r2SCAN ΔSCF on r2SCAN+rVV10 geometries predicts that a C atom (bonded to O and 2 C; one of 2 alike) of intact adsorbed acetylacetone (enol) on hydroxyl-covered monoclinic HfO2(001) with a bridging OH density of 7.6 × 10¹⁴ cm⁻² (surface coverage 0.95 nm⁻²) (remark: its lab check passed, but had no case like this; at best metastable, as a reacted form is lower; less sure, as electrons probably drifted into a level that the hole pulls down) has a C 1s core ionization energy (relative to the vacuum level of the surface with no adsorbate, calibrated using one experimental peak) of 292.50 eV.